Simulation summary

BLYP run on ordered Sn0.5Ge1.5C5 (No. 160) finished: N(E) within ~0.4 eV of E_F = 0.088 states/eV per atom
r²SCAN+rVV10 run on C14 TiCr2, under an applied pressure of 6 GPa finished: N(E) within ~0.4 eV of E_F = 0.645 states/eV per atom
DFT-LDA run on LiNaBi2Te4 (No. 65) finished: N(E) within ~0.4 eV of E_F = 0.503 states/eV per atom
r²SCAN-L run on RhSn4 (No. 152) finished: N(E) within ~0.4 eV of E_F = 0.310 states/eV per atom
TASK run on Hf3TiSe5Te3 (P3m1), +1.6% uniaxial strain along [1-100] finished: N(E) within ~0.4 eV of E_F = 0.223 states/eV per atom
r2SCAN meta-GGA run on Fe3N2 (No. 139), ↑↓↑↓ spin stacking of (110) planes finished: N(E) within ~0.4 eV of E_F = 0.528 states/eV per atom, maximum local spin moment = 3.099 μ_B, ΔE relative to the FM-initialized calculation = 36.37 meV per Fe atom
GAM run on CdPbAs2 (No. 40) finished: N(E) within ~0.4 eV of E_F = 0.273 states/eV per atom
HSEsol run on Sc2Ni9Ga (No. 123) finished: N(E) within ~0.4 eV of E_F = 0.230 states/eV per atom, spin polarisation of the electronic states near the Fermi level = -38.96 %, maximum local spin moment = 0.632 μ_B
vdW-DF3-opt2 run on Y3Au4As4 (No. 71) finished: N(E) within ~0.4 eV of E_F = 0.416 states/eV per atom
r2SCAN meta-GGA run on Sc2Ti2Ni7Pd5 (No. 121), -1.5% isotropic strain within the (001) plane finished: N(E) within ~0.4 eV of E_F = 0.708 states/eV per atom, total energy per atom referenced to zero strain = 4.752 meV/atom, ⟨σ_∥⟩ (tension positive) = -3.779 GPa
WC run on Mn2Ge (No. 194), magnetic ordering: ferromagnetic finished: N(E) within ~0.4 eV of E_F = 0.956 states/eV per atom, spin polarisation of the electronic states near the Fermi level = -11.12 %, maximum local spin moment = 2.088 μ_B
GAM run on MnIr4Ge6 (I-42m) (remark: not the ground state) finished: N(E) within ~0.4 eV of E_F = 0.232 states/eV per atom, spin polarisation of the electronic states near the Fermi level = -16.68 %, maximum local spin moment = 4.379 μ_B
PBEsol+D3(BJ) run on Ag7Cu2Sn3 (No. 156) finished: N(E) within ~0.4 eV of E_F = 0.323 states/eV per atom
r2SCAN meta-GGA run on Mg3HfTi2Pt6 (No. 65) finished: N(E) within ~0.4 eV of E_F = 0.398 states/eV per atom, spin polarisation of the electronic states near the Fermi level = 18.13 %, maximum local spin moment = 0.683 μ_B
r2SCAN meta-GGA run on Ba4NiAgO8 (No. 65), +1% [100] uniaxial strain finished: N(E) within ~0.4 eV of E_F = 0.616 states/eV per atom, spin polarisation of the electronic states near the Fermi level = -26.94 %, maximum local spin moment = 0.265 μ_B, total energy per atom referenced to zero strain = 0.263 meV/atom, uniaxial stress (tension positive) = 1.219 GPa
r2SCAN meta-GGA run on YSc3Sb3Te (No. 71), ordered, space group Immm, 42% unlike pairs finished: N(E) within ~0.4 eV of E_F = 0.342 states/eV per atom, energy relative to the Amm2 ordering = -0.050 meV/atom
AM05+U run on YPo (No. 166) finished: N(E) within ~0.4 eV of E_F = 0.669 states/eV per atom
LDA (VWN) run on Ni6CuAgIn4 (No. 139), cell parameters taken from Ni6CuAgAl4 finished: N(E) within ~0.4 eV of E_F = 0.440 states/eV per atom
r2SCAN meta-GGA run on IrPtCo6Si4 (No. 6), -0.5% isotropic strain within the (001) plane finished: N(E) within ~0.4 eV of E_F = 0.545 states/eV per atom, spin polarisation of the electronic states near the Fermi level = -32.11 %, maximum local spin moment = 1.239 μ_B
r2SCAN meta-GGA run on Mn3AuN (No. 115) finished: N(E) within ~0.4 eV of E_F = 0.412 states/eV per atom, maximum local spin moment = 3.816 μ_B
r2SCAN meta-GGA run on Pt2P (No. 140), cell parameters taken from Ni2P finished: N(E) within ~0.4 eV of E_F = 0.382 states/eV per atom
optB86b-vdW run on NpAlGa (P6/mmm), +3.6% biaxial strain in the (0001) plane, other dimensions held finished: N(E) within ~0.4 eV of E_F = 1.564 states/eV per atom, spin polarisation of the electronic states near the Fermi level = 41.06 %, maximum local spin moment = 3.736 μ_B
r²SCAN+rVV10 run on Nb5CoRu5Pt (No. 44) finished: N(E) within ~0.4 eV of E_F = 0.855 states/eV per atom
HSE06 hybrid DFT run on HfZr3Co4Pd4In4 (No. 215) finished: N(E) within ~0.4 eV of E_F = 0.217 states/eV per atom, spin polarisation of the electronic states near the Fermi level = 44.64 %, maximum local spin moment = 1.919 μ_B